Calculations on the (110) surface of K3BP2 (space group #15) (6.2-Å-thick slab) with GGA-PBEsol yield a valence band maximum below the vacuum level of 2.9 eV.
With GGA-PBEsol, we obtain for NiCu2Si (space group #119) an average volume per atom of 11 A^3/atom.
Calculations on the (010) surface of Ca3Al2Si2 (space group #71) (6.7-Å-thick slab) with r2SCAN+rVV10 yield a WF of 3.5 eV.
Calculations on Zr substituting for Hf (ZrHf) in a sheet of hafnium disulfide (1/16 substitution) with r²SCAN yield a valence band maximum below the vacuum level of 6.7 eV.